non-crystalline Si₃N₄ with 4.3 surface NH₂ and 4.3 surface NH per square nanometer, tetrakis(dimethylamido)hafnium adsorbed on a full inhibitor layer of methanesulfonic acid (bound by MeSO3H + NH2* → CH3SO3* + NH3; 3.4 per nm²), less one molecule per cell,, 1.16 nm² slab cell, gas phase at 10 Pa
functional: transition-state theory on rev-vdW-DF2//r2SCAN+rVV10
remark: not checked against measurements; one patch of a glass that a learned potential made; the slab has a lower form; with estimated vibrations
log10 θ_eq of the intact molecule at 250 °C, neglecting reactions: -13.4

amorphous SiO₂ with 4.1 OH/nm², HfCl4 adsorbed on a full inhibitor layer of butylphosphonic acid (bound by BuPO3H2 + OH* → PC4H10O3* + H2O; 3.4 per nm²), less one molecule per cell,, 1.45 nm² slab cell, gas phase at 10 Pa
functional: transition-state theory on HSE06-D3(BJ)//r2SCAN+rVV10
remark: not checked against measurements; one patch of a glass that a learned potential made; the slab has a lower form; with estimated vibrations
log10 θ_eq of the intact molecule at 250 °C, neglecting reactions: 0.0

clean (110) facet of W, HfI4 adsorbed on a full inhibitor layer of aniline (bound by aniline → C6H6N* + ½ H2; 2.0 per nm²), 1.48 nm² slab cell, gas phase at 10 Pa
functional: transition-state theory on optB88-vdW//r2SCAN+rVV10
remark: not checked against measurements; the inhibitors move aside, over an unknown barrier; with estimated vibrations
log10 θ_eq of the intact molecule at 250 °C, neglecting reactions: 0.0

clean (0001) facet of Ru, tetrakis(dimethylamido)titanium adsorbed on a full inhibitor layer of acetylacetone (enol) (bound by Hacac → C5H7O2* + ½ H2; 2.5 per nm²), 1.57 nm² slab cell, gas phase at 10 Pa
functional: transition-state theory on rev-vdW-DF2//r2SCAN+rVV10
remark: not checked against measurements; with estimated vibrations
log10 θ_eq of the intact molecule at 250 °C, neglecting reactions: -8.2